First-principles data

DFT-r2SCAN predicts that an In atom (neighbours O at 2.17, 2.20, 2.21, 2.28 and 2.32 Å; H at 1.79 Å; nearest metal Zn at 2.93 Å; 1.79 Å from the defect) at interstitial H (charge -1; as H on metal; nearest metals In at 1.8 Å, Zn at 2.0 Å, In at 2.8 Å, In at 2.9 Å and Ga at 2.9 Å) in amorphous InGaZnO_x (In/Ga/Zn molar ratio 2/1/1) (remark: not checked against measurements; a learned potential made the glass; usually not the lowest form at this charge; without the cell's charged background, about 0.2 eV higher per unit of positive charge; with the core hole its sign may differ) has a ΔE_B(In 1s, initial state) with respect to the pristine-film In average of 0.11 eV and a change in the atom's initial-state In 1s binding energy on introducing the defect of -0.25 eV.

DFT-r2SCAN gives an In atom (bonded to 5 O; 3.27 Å from the defect) at an O vacancy holding one H (charge +1; as H on metal; the missing O was bonded to 1 In, 1 Ga and 1 Zn; nearest metals Ga at 2.0 Å, Zn at 2.0 Å, In at 2.2 Å, In at 3.2 Å and In at 3.3 Å) in amorphous InGaZnO_x (In/Ga/Zn molar ratio 4/2/3) (remark: not checked against measurements; a learned potential made the glass; includes a lasting rearrangement of the glass; without the cell's charged background, about 0.2 eV higher per unit of positive charge; with the core hole its sign may differ) a ΔE_B(In 1s, initial state) with respect to the pristine-film In average of 0.59 eV and a change in the atom's initial-state In 1s binding energy on introducing the defect of 0.60 eV.

DFT-r2SCAN gives an In atom (bonded to 6 O; 3.88 Å from the defect) at interstitial H (charge -1; as H on metal; nearest metals Ga at 1.6 Å, Zn at 2.1 Å, Ga at 2.6 Å, Zn at 2.7 Å and Ga at 3.1 Å) in amorphous InGaZnO_x (In/Ga/Zn molar ratio 1/1/2) (remark: not checked against measurements; a learned potential made the glass; usually not the lowest form at this charge; without the cell's charged background, about 0.2 eV higher per unit of positive charge; with the core hole its sign may differ) a ΔE_B(In 1s, initial state) with respect to the pristine-film In average of -0.56 eV and a change in the atom's initial-state In 1s binding energy on introducing the defect of -0.19 eV.

DFT-r2SCAN gives an In atom (bonded to 5 O; 3.70 Å from the defect) at interstitial H (charge +1; as a hydroxyl; nearest metals Ga at 2.4 Å, In at 2.6 Å, In at 2.6 Å, In at 2.9 Å and Ga at 3.2 Å) in amorphous In-Ga-Zn oxide (In:Ga:Zn = 4:1:1) (remark: not checked against measurements; a learned potential made the glass; without the cell's charged background, about 0.2 eV higher per unit of positive charge; with the core hole its sign may differ) a ΔE_B(In 1s, initial state) with respect to the pristine-film In average of 0.68 eV and a change in the atom's initial-state In 1s binding energy on introducing the defect of 0.08 eV.

DFT-r2SCAN predicts that an In atom (bonded to 5 O and 1 H; to 5 O without the defect; 1.94 Å from the defect) at an O vacancy holding one H (charge +1; as H on metal; the missing O was bonded to 2 In and 1 Zn; nearest metals In at 2.0 Å, In at 2.1 Å, Zn at 2.2 Å, Zn at 3.1 Å and Ga at 3.2 Å) in low-density non-crystalline InGaZnO₄ (mass density 5.24 g/cm³) (remark: not checked against measurements; a learned potential made the glass; without the cell's charged background, about 0.2 eV higher per unit of positive charge; with the core hole its sign may differ) has a ΔE_B(In 1s, initial state) with respect to the pristine-film In average of 0.30 eV and a change in the atom's initial-state In 1s binding energy on introducing the defect of 0.54 eV.

DFT-r2SCAN predicts that an In atom (bonded to 6 O; 3.56 Å from the defect) at interstitial H (charge +1; as a hydroxyl; nearest metals Zn at 2.5 Å, In at 2.6 Å, In at 2.6 Å, Zn at 2.6 Å and Zn at 2.9 Å) in amorphous In-Zn-O with In:Zn = 1:1 (remark: not checked against measurements; a learned potential made the glass; includes a lasting rearrangement of the glass; without the cell's charged background, about 0.2 eV higher per unit of positive charge; with the core hole its sign may differ) has a ΔE_B(In 1s, initial state) with respect to the pristine-film In average of -0.22 eV and a change in the atom's initial-state In 1s binding energy on introducing the defect of -0.01 eV.

DFT-r2SCAN predicts that an In atom (bonded to 6 O; to 5 O without the defect; 2.90 Å from the defect) at interstitial H (charge -1; as a hydroxyl; nearest metals In at 2.7 Å, In at 2.9 Å, In at 2.9 Å, In at 3.0 Å and In at 3.2 Å) in amorphous In2O3 (remark: not checked against measurements; a learned potential made the glass; the structure isn't a minimum in HSE06; it may ionize in a larger cell; metals trap two of the electrons, and in HSE06 such forms are almost never as stable as charge +1; includes a lasting rearrangement of the glass; without the cell's charged background, about 0.2 eV higher per unit of positive charge; with the core hole its sign may differ) has a ΔE_B(In 1s, initial state) with respect to the pristine-film In average of 0.02 eV and a change in the atom's initial-state In 1s binding energy on introducing the defect of 0.17 eV.

DFT-r2SCAN gives an In atom (bonded to 5 O; 2.27 Å from the defect) at an O vacancy (charge +2; the missing O was bonded to 1 In and 3 Zn; nearest metals In at 2.3 Å, Zn at 2.4 Å, Zn at 2.5 Å, Zn at 2.7 Å and Zn at 3.3 Å) in amorphous In-Zn-O with In:Zn = 1:2 (remark: not checked against measurements; a learned potential made the glass; without the cell's charged background, about 0.2 eV higher per unit of positive charge; with the core hole its sign may differ) a ΔE_B(In 1s, initial state) with respect to the pristine-film In average of 0.15 eV and a change in the atom's initial-state In 1s binding energy on introducing the defect of 0.04 eV.

DFT-r2SCAN predicts that an In atom (bonded to 5 O; 3.09 Å from the defect) at interstitial H (charge -1; as a hydroxyl; nearest metals Zn at 2.3 Å, In at 2.6 Å, In at 2.8 Å, Zn at 2.9 Å and In at 2.9 Å) in amorphous In-Ga-Zn oxide (In:Ga:Zn = 5:1:6) (remark: not checked against measurements; a learned potential made the glass; it may ionize in a larger cell; metals trap two of the electrons, and in HSE06 such forms are almost never as stable as charge +1; without the cell's charged background, about 0.2 eV higher per unit of positive charge; with the core hole its sign may differ) has a ΔE_B(In 1s, initial state) with respect to the pristine-film In average of 0.03 eV and a change in the atom's initial-state In 1s binding energy on introducing the defect of 0.14 eV.

DFT-r2SCAN predicts that an In atom (bonded to 6 O; 3.87 Å from the defect) at an O vacancy holding one H (charge -1; as H on metal; the missing O was bonded to 3 In and 1 Zn; nearest metals In at 1.7 Å, In at 2.0 Å, In at 2.3 Å, In at 3.5 Å and In at 3.9 Å) in amorphous InGaZnO_x (In/Ga/Zn molar ratio 10/1/1) (remark: not checked against measurements; a learned potential made the glass; it may ionize in a larger cell; metals trap two of the electrons, and in HSE06 such forms are almost never as stable as charge +1; without the cell's charged background, about 0.2 eV higher per unit of positive charge; with the core hole its sign may differ) has a ΔE_B(In 1s, initial state) with respect to the pristine-film In average of 0.09 eV and a change in the atom's initial-state In 1s binding energy on introducing the defect of 0.13 eV.

DFT-r2SCAN predicts that an In atom (bonded to 5 O; 3.48 Å from the defect) at an O vacancy (charge +2; the missing O was bonded to 2 In, 1 Ga and 1 Zn; nearest metals Zn at 2.1 Å, In at 2.4 Å, Ga at 2.5 Å, In at 2.7 Å and Zn at 3.3 Å) in amorphous In-Ga-Zn oxide (In:Ga:Zn = 3:1:1) (remark: not checked against measurements; a learned potential made the glass; includes a lasting rearrangement of the glass; without the cell's charged background, about 0.2 eV higher per unit of positive charge; with the core hole its sign may differ) has a ΔE_B(In 1s, initial state) with respect to the pristine-film In average of 0.15 eV and a change in the atom's initial-state In 1s binding energy on introducing the defect of 0.04 eV.

DFT-r2SCAN predicts that an In atom (with a share of the trapped electrons; neighbours O at 2.16, 2.21 and 2.46 Å; nearest metal Ga at 3.00 Å; 1.43 Å from the defect) at an O vacancy (charge 0; the missing O was bonded to 3 In and 1 Ga; nearest metals In at 1.4 Å, Ga at 2.1 Å, In at 2.3 Å, In at 2.6 Å and Zn at 3.3 Å) in amorphous In-Ga-Zn oxide (In:Ga:Zn = 3:2:1) (remark: not checked against measurements; a learned potential made the glass; it may ionize in a larger cell; with the core hole its sign may differ) has a ΔE_B(In 1s, initial state) with respect to the pristine-film In average of 0.46 eV and a change in the atom's initial-state In 1s binding energy on introducing the defect of 0.56 eV.

DFT-r2SCAN predicts that an In atom (bonded to 6 O; 3.61 Å from the defect) at an O vacancy (charge +2; the missing O was bonded to 3 In and 1 Zn; nearest metals Zn at 2.1 Å, In at 2.5 Å, In at 2.8 Å, In at 2.9 Å and Zn at 3.2 Å) in amorphous InGaZnO_x (In/Ga/Zn molar ratio 5/1/3) (remark: not checked against measurements; a learned potential made the glass; includes a lasting rearrangement of the glass; without the cell's charged background, about 0.2 eV higher per unit of positive charge; with the core hole its sign may differ) has a ΔE_B(In 1s, initial state) with respect to the pristine-film In average of 0.17 eV and a change in the atom's initial-state In 1s binding energy on introducing the defect of 0.17 eV.

DFT-r2SCAN predicts that an In atom (bonded to 5 O; to 6 O without the defect; 2.55 Å from the defect) at an O vacancy holding one H (charge -1; as H on metal; the missing O was bonded to 3 In and 1 Ga; nearest metals Ga at 2.3 Å, In at 2.3 Å, In at 2.4 Å, In at 2.5 Å and Zn at 3.1 Å) in amorphous InGaZnO_x (In/Ga/Zn molar ratio 1/2/1) (remark: not checked against measurements; a learned potential made the glass; it may ionize in a larger cell; metals trap two of the electrons, and in HSE06 such forms are almost never as stable as charge +1; includes a lasting rearrangement of the glass; without the cell's charged background, about 0.2 eV higher per unit of positive charge; with the core hole its sign may differ) has a ΔE_B(In 1s, initial state) with respect to the pristine-film In average of 0.00 eV and a change in the atom's initial-state In 1s binding energy on introducing the defect of 0.04 eV.

DFT-r2SCAN gives an In atom (bonded to 5 O; to 6 O without the defect; 4.00 Å from the defect) at an O vacancy (charge +2; the missing O was bonded to 3 In; nearest metals In at 2.2 Å, In at 2.9 Å, In at 3.0 Å, Zn at 3.1 Å and Ga at 3.6 Å) in amorphous InGaZnO_x (In/Ga/Zn molar ratio 2/1/2) (remark: not checked against measurements; a learned potential made the glass; without the cell's charged background, about 0.2 eV higher per unit of positive charge; with the core hole its sign may differ) a ΔE_B(In 1s, initial state) with respect to the pristine-film In average of 0.15 eV and a change in the atom's initial-state In 1s binding energy on introducing the defect of -0.05 eV.

DFT-r2SCAN predicts that an In atom (bonded to 5 O; 3.41 Å from the defect) at an O vacancy (charge +2; the missing O was bonded to 1 In and 2 Ga; nearest metals Ga at 2.1 Å, In at 2.3 Å, Ga at 2.8 Å, In at 3.4 Å and Ga at 3.4 Å) in amorphous In-Ga-O with In:Ga = 3:1 (remark: not checked against measurements; a learned potential made the glass; includes a lasting rearrangement of the glass; without the cell's charged background, about 0.2 eV higher per unit of positive charge; with the core hole its sign may differ) has a ΔE_B(In 1s, initial state) with respect to the pristine-film In average of -0.05 eV and a change in the atom's initial-state In 1s binding energy on introducing the defect of -0.03 eV.

DFT-r2SCAN gives an In atom (bonded to 5 O and 1 H; to 6 O without the defect; 1.99 Å from the defect) at an O vacancy holding two H (charge 0; as two H on metals; the missing O was bonded to 1 In and 3 Zn; nearest metals Zn at 1.9 Å, Zn at 2.1 Å, Zn at 2.2 Å, In at 2.3 Å and Zn at 3.0 Å) in amorphous In-Zn-O with In:Zn = 1:3 (remark: not checked against measurements; a learned potential made the glass; with the core hole its sign may differ) a ΔE_B(In 1s, initial state) with respect to the pristine-film In average of -0.01 eV and a change in the atom's initial-state In 1s binding energy on introducing the defect of 0.10 eV.

DFT-r2SCAN gives an In atom (bonded to 6 O; 3.59 Å from the defect) at an O vacancy (charge 0; the missing O was bonded to 4 In; nearest metals In at 1.9 Å, In at 2.1 Å, In at 2.2 Å, In at 2.6 Å and In at 3.6 Å) in amorphous In-Ga-O with In:Ga = 2:1 (remark: not checked against measurements; a learned potential made the glass; it may ionize in a larger cell; with the core hole its sign may differ) a ΔE_B(In 1s, initial state) with respect to the pristine-film In average of -0.34 eV and a change in the atom's initial-state In 1s binding energy on introducing the defect of -0.06 eV.